Calculated properties

C14 Laves phase TaFe2 (10-11) surface, terminated by Ta over TaFe by DFT (r2SCAN) → workfunction 4.06 eV
Mn3Ta2S8 (1 1 0) surface (Pbam), terminated by Mn over S, S and Ta by DFT (r2SCAN) → workfunction 5.04 eV
Pd3Ge (0 0 1) surface (Cmcm), terminated by Pd over PdGe by DFT (r2SCAN) → workfunction 4.33 eV
HgCdTeSe (0001) surface (R3m), terminated by a half layer of Hg over Se by r2SCAN+rVV10 → workfunction 5.24 eV
BaAu5 (P6/mmm), (10-10) surface, ending in Au over 2 Au by DFT (r2SCAN) → workfunction 4.80 eV
GdCo2Si2 (I4/mmm), (103) surface, ending in Co over Si by DFT (r2SCAN) → workfunction 3.99 eV
Ta6MoPt (1 0 1) surface (I4/mmm), terminated by Ta over Ta, Ta and Mo by DFT (r2SCAN) → workfunction 4.00 eV
Ta3SiC2 (0001) surface (P63/mmc), terminated by a half layer of Si over Ta by DFT (r2SCAN) → workfunction 5.23 eV
GdNi4P2 (1 1 0) surface (P42/mnm), terminated by Gd2P2 over 2 Ni by DFT (r2SCAN) → workfunction 2.84 eV
Ba2Ir3O10 (0 0 1) surface (C2/m), terminated by a half layer of O over IrO2 by DFT (r2SCAN) → workfunction 4.90 eV
hcp technetium (0001) surface (P63/mmc), terminated by Tc over Tc by DFT (r2SCAN) → workfunction 4.67 eV [experiment: Tc (P63/mmc): work function = 4.58 eV (polycrystal)]
HfZr3Ru4 (10-11) surface (R-3m), terminated by Ru over Zr, Ru and Hf by DFT (r2SCAN) → workfunction 3.51 eV
Fe6GaAl (1 0 0) surface (P4/mmm), terminated by Fe2GaAl over 4 Fe by DFT (r2SCAN) → workfunction 4.59 eV
RhIn2 (P4/mmm), (100) surface, ending in In over RhIn by DFT (r2SCAN) → workfunction 4.33 eV
Sc4RhPt2Zn (R-3m), (0001) surface, ending in Zn over Sc by DFT (r2SCAN) → workfunction 4.00 eV
HfCuGe (2 1 0) surface (Pnma), terminated by Ge over Hf by DFT (r2SCAN) → workfunction 4.34 eV